- Cd₄Te₃S (space group Pmm2, no. 25): r²SCAN+rVV10 volumetric mass density 5.62 g/cm³, formation energy with respect to competing phases 21 meV/atom, E_coh 2.55 eV atom⁻¹
- GaPO₄ (space group C222₁, no. 20): r2SCAN volumetric mass density 3.27 g/cm³, formation energy with respect to competing phases 8 meV/atom, E_coh 5.24 eV atom⁻¹ [lab value: density = 3.26 g/cm³ (orthorhombic (pseudotetragonal), metastable modification, X-ray density)]
- SnGeO₄ (space group Cmmm, no. 65): r²SCAN+rVV10 volumetric mass density 6.67 g/cm³, formation energy with respect to competing phases 50 meV/atom, E_coh 5.03 eV atom⁻¹
- CaGa2B2O7 (space group Cmcm): r2SCAN volumetric mass density 3.94 g/cm³, formation energy with respect to competing phases 30 meV/atom, E_coh 5.89 eV atom⁻¹
- KInO₂ (space group R3̄m, no. 166): r2SCAN volumetric mass density 5.33 g/cm³, formation energy with respect to competing phases -117 meV/atom, E_coh 4.05 eV atom⁻¹
- FeZn₆ (space group Fm3̄m, no. 225): r2SCAN volumetric mass density 7.33 g/cm³, formation energy with respect to competing phases 31 meV/atom, E_coh 1.91 eV atom⁻¹, electronic density of states at the Fermi level N(EF) 0.24 per eV per atom
- Sc₂OsAu (space group Fm3̄m, no. 225): r²SCAN+rVV10 volumetric mass density 11.32 g/cm³, formation energy with respect to competing phases 95 meV/atom, E_coh 5.83 eV atom⁻¹, electronic density of states at the Fermi level N(EF) 0.55 per eV per atom
- Fe7Tc(PO4)8 (space group Pm): r²SCAN+U volumetric mass density 3.75 g/cm³, formation energy with respect to competing phases 23 meV/atom
- USbAs (space group P4/nmm, no. 129): r²SCAN+rVV10 volumetric mass density 9.84 g/cm³, formation energy with respect to competing phases 2 meV/atom, E_coh 4.71 eV atom⁻¹, electronic density of states at the Fermi level N(EF) 0.31 per eV per atom [lab value: density = 9.9 g/cm³ (Cu2Sb type, X-ray density, X-ray diffraction)]
- Cu₃Pb (space group P6₃/mmc, no. 194): r2SCAN volumetric mass density 10.76 g/cm³, formation energy with respect to competing phases 184 meV/atom, E_coh 3.44 eV atom⁻¹, electronic density of states at the Fermi level N(EF) 0.27 per eV per atom
- NdGaSb₂ (space group I4̄2d, no. 122): r2SCAN volumetric mass density 7.08 g/cm³, formation energy with respect to competing phases 73 meV/atom, electronic density of states at the Fermi level N(EF) 0.23 per eV per atom [lab value: NdGaSb2 (tetragonal, I41/amd): density = 7.209 g/cm³ (single crystal, calculated from X-ray cell)]
- CuCdAlS₃ (space group C222₁, no. 20): r2SCAN volumetric mass density 4.04 g/cm³, formation energy with respect to competing phases 21 meV/atom, E_coh 3.80 eV atom⁻¹
- MnP-type PtSi: r²SCAN+rVV10 volumetric mass density 12.39 g/cm³, E_coh 6.15 eV atom⁻¹, electronic density of states at the Fermi level N(EF) 0.221 per eV per atom [lab value: density = 12.4 g/cm³ (orthorhombic, 298 K)]
- SnH₃CPO₃ (space group P2₁/c, no. 14): r²SCAN+rVV10 volumetric mass density 3.19 g/cm³, formation energy with respect to competing phases -8 meV/atom, E_coh 4.58 eV atom⁻¹
- ZrCuSiP (space group P4/nmm, no. 129): r2SCAN volumetric mass density 5.83 g/cm³, formation energy with respect to competing phases 18 meV/atom, E_coh 5.20 eV atom⁻¹, electronic density of states at the Fermi level N(EF) 0.14 per eV per atom
- ZrNb₃C₄ (space group Pm3̄m, no. 221): r2SCAN volumetric mass density 7.45 g/cm³, formation energy with respect to competing phases 27 meV/atom, E_coh 7.65 eV atom⁻¹, electronic density of states at the Fermi level N(EF) 0.33 per eV per atom
- LaCu₃Se₃ (space group P3̄1m, no. 162): r2SCAN volumetric mass density 6.34 g/cm³, formation energy with respect to competing phases 36 meV/atom, E_coh 4.23 eV atom⁻¹
- Zr3BeO (space group Cmcm): r2SCAN volumetric mass density 6.24 g/cm³, formation energy with respect to competing phases 8 meV/atom, E_coh 6.00 eV atom⁻¹, electronic density of states at the Fermi level N(EF) 0.76 per eV per atom
- CsBiCdTe3 (space group Cmcm): r²SCAN+rVV10 volumetric mass density 6.16 g/cm³, formation energy with respect to competing phases -3 meV/atom, E_coh 2.72 eV atom⁻¹
- CaZr₂₇Ti₂₆C₅₄ (space group P1̄, no. 2): r2SCAN volumetric mass density 5.77 g/cm³, formation energy with respect to competing phases 96 meV/atom, E_coh 7.26 eV atom⁻¹, electronic density of states at the Fermi level N(EF) 0.14 per eV per atom
- Mg₁₅PdS₁₆ (space group I4/mmm, no. 139), no spin: r²SCANh volumetric mass density 2.90 g/cm³
- Na3AsS3 (space group P213): r²SCAN+rVV10 volumetric mass density 2.63 g/cm³, formation energy with respect to competing phases -56 meV/atom, E_coh 3.26 eV atom⁻¹ [lab value: density = 2.47 g/cm³]
- TaGe (space group Pnma, no. 62): r2SCAN volumetric mass density 12.72 g/cm³, formation energy with respect to competing phases 264 meV/atom, E_coh 5.95 eV atom⁻¹, electronic density of states at the Fermi level N(EF) 0.66 per eV per atom
- pyrochlore Sc₂Ge₂O₇: r²SCAN+rVV10 volumetric mass density 5.23 g/cm³, formation energy with respect to competing phases -27 meV/atom, E_coh 6.17 eV atom⁻¹